First-principles data

r2SCAN predicts that Tl2BaCr2O8 (R-3m) has an E_f of -2.03 eV/atom.
r2SCAN+U gives Ba₂CuFeO₅ (P4/mmm) a theoretical density of 6.37 g/cm^3 and an energy relative to competing phases of 17 meV atom⁻¹.